| Compound | Space group | Case | Method | Result |
|---|---|---|---|---|
| N$_{3}$Nb$_{2}$Ta | P$\bar{6}$m2, no. 187 | $\mathrm{Nb_{Ta}}$[0] center, simulation box of 24 atoms | DFT (LDA) | average displacement of first-nearest-neighbor atoms away from the defect site 0.008 Å; max. displacement of host atoms 0.009 Å |
| Cd2Al4S7O | R3m | - | DFT (LDA) | hole eff. mass (directional harmonic avg.) 0.774 m_e |